Calculated properties

DFT (r2SCAN) gives an O atom (bonded to 2 In and 2 Zn; 3.12 Å from the defect) at interstitial H (charge -1; as a hydroxyl; nearest metals In at 2.5 Å, Zn at 2.6 Å, In at 2.8 Å, Zn at 2.8 Å and Zn at 2.8 Å) in low-density amorphous InGaZnO$_{4}$ (4.75 g/cm³) (remark: not checked against measurements; a learned potential made the glass; metals trap two of the electrons, and in HSE06 such forms are almost never as stable as charge +1; includes a lasting rearrangement of the glass; without the cell's charged background, about 0.2 eV higher per unit of positive charge; with the core hole its sign may differ) an initial-state O 1s core-level binding energy shift relative to the O average in the defect-free film of 0.71 eV and an initial-state contribution to the O 1s binding energy shift, referenced to the same atom with no defect present of 0.19 eV.